Simulation summary

compound  symmetry  functional  result  experiment
BeMgTe2  #122  hybrid DFT (HSE06)  computed minimum vertical gap between the valence and conduction bands 2.90 eV  -
AsSe2  C2  hybrid DFT (HSE06)  computed minimum vertical gap between the valence and conduction bands 1.89 eV  -
GdBaCl5  #15  hybrid DFT (HSE06)  computed minimum vertical gap between the valence and conduction bands 5.23 eV  -
RuMg6O8  #225  hybrid DFT (HSE06)  computed minimum vertical gap between the valence and conduction bands 2.08 eV  -
Cr2PdO6  #58  hybrid DFT (HSE06)  computed minimum vertical gap between the valence and conduction bands 2.18 eV; computed Eg^SOC 2.16 eV  -
GaOF  #92  hybrid DFT (HSE06)  computed minimum vertical gap between the valence and conduction bands 4.78 eV  -
Rh2BaSi9  #15  hybrid DFT (HSE06)  computed minimum vertical gap between the valence and conduction bands 0.55 eV; computed Eg^SOC 0.35 eV  -
Ge2As2Te5  #164  r²SCAN+rVV10  computed minimum vertical gap between the valence and conduction bands 0.39 eV  -
CoF2  P42/mnm  hybrid DFT (HSE06)  computed minimum vertical gap between the valence and conduction bands 5.05 eV; density ρ 4.55 g/cc; energy relative to competing phases -429 meV per atom  density 4.43 g/cm³
ordered Sr2NI0.5Br0.5  #166  hybrid DFT (HSE06)  computed minimum vertical gap between the valence and conduction bands 2.88 eV  -
Ga3AlP4  I-42m  hybrid DFT (HSE06)  computed minimum vertical gap between the valence and conduction bands 2.31 eV; density ρ 3.66 g/cc; energy relative to competing phases 4 meV per atom  -
PtNa2Te2  #36  hybrid DFT (HSE06)  computed minimum vertical gap between the valence and conduction bands 2.05 eV; computed Eg^SOC 1.36 eV  -
chalcopyrite copper aluminum diselenide  -  hybrid DFT (HSE06)  computed minimum vertical gap between the valence and conduction bands 2.28 eV; density ρ 4.70 g/cc; energy relative to competing phases -77 meV per atom  band gap 2.67 eV (chalcopyrite), density 4.7 g/cm³ (chalcopyrite)
AlBiS2  #4  hybrid DFT (HSE06)  computed minimum vertical gap between the valence and conduction bands 0.91 eV  -
NaLuTi2O6  Pmn21  hybrid DFT (HSE06)  computed minimum vertical gap between the valence and conduction bands 4.16 eV  -
In2TeS4  #82  hybrid DFT (HSE06)  computed minimum vertical gap between the valence and conduction bands 1.27 eV; computed Eg^SOC 0.47 eV  -